First-principles data

first transition state for hydrolysis of the Ge-O bond of the GeO2 cluster model Ge(OH)3-OGe(OH)3 in aqueous solution, 1 further explicit water, in pure water, associative path; at this point: Ge-O forms by B3LYP-D4/C-PCM => Ge–O distance to the leaving group 1.781 Å, imaginary frequency magnitude 57 cm^-1, incipient Ge–O bond length 2.519 Å, angle between the forming bond and the leaving-group bond 77 °
first transition state in the aqueous cleavage of the Ge-O bond of Ge(OH)3-OSiH3 (a cluster model of SiGe's oxide) by oxalic acid, 3 further explicit waters, etchant at 1 mol/L, associative path; at this point: Ge-O forms by B3LYP-D4/C-PCM => Ge–O distance to the leaving group 1.777 Å, imaginary frequency magnitude 70 cm^-1, incipient Ge–O bond length 2.487 Å, angle between the forming bond and the leaving-group bond 178 °
third intermediate in the aqueous cleavage of the Ge-O bond of GeF3-OSi(OH)3 (a cluster model of a silicate of Ge) by OH⁻, 3 further explicit waters, etchant at 1 mol/L, associative path; at this point: adduct by B3LYP-D4/C-PCM => Ge–O distance to the leaving group 1.837 Å
third intermediate in the aqueous cleavage of the Ge-O bond of GeF3-OSi(OH)3 (a cluster model of a silicate of Ge) by acid hydrolysis with H3O⁺, 3 further explicit waters, etchant at 1 mol/L, associative path; at this point: adduct by B3LYP-D4/C-PCM => Ge–O distance to the leaving group 1.965 Å
third transition state in the aqueous cleavage of the Ge-O bond of Ge(OH)3-OSiH3 (a cluster model of SiGe's oxide) by H3PO4, 6 further explicit waters, etchant at 1 mol/L, associative path; at this point: Ge-O breaks by B3LYP-D4/C-PCM => Ge–O distance to the leaving group 2.535 Å, imaginary frequency magnitude 76 cm^-1
first transition state in the aqueous cleavage of the Ge-O bond of Ge(OH)3-OSiH3 (a cluster model of SiGe's oxide) by acid hydrolysis with H3O⁺, 2 further explicit waters, etchant at 1 mol/L, associative path; at this point: Ge-O forms and H transfer by B3LYP-D4/C-PCM => Ge–O distance to the leaving group 1.798 Å, imaginary frequency magnitude 349 cm^-1, incipient Ge–O bond length 2.577 Å, angle between the forming bond and the leaving-group bond 180 °
intermediate in the aqueous HF/H3O⁺ etching of SiGe, modelled as Ge-O bond cleavage in the GeH(SiH3)2-OH cluster, 3 further explicit waters, etchant at 1 mol/L, its parts already together, associative path; at this point: adduct by B3LYP-D4/C-PCM => Ge–O distance to the leaving group 2.519 Å, length of the new Ge-F bond 1.902 Å, new bond–leaving group bond angle 175 °
first intermediate in the aqueous cleavage of the Ge-O bond of GeF3-OSiH3 (a cluster model of SiGe's oxide) by acid hydrolysis with H3O⁺, 3 further explicit waters, etchant at 1 mol/L, associative path; at this point: adduct by B3LYP-D4/C-PCM => Ge–O distance to the leaving group 1.787 Å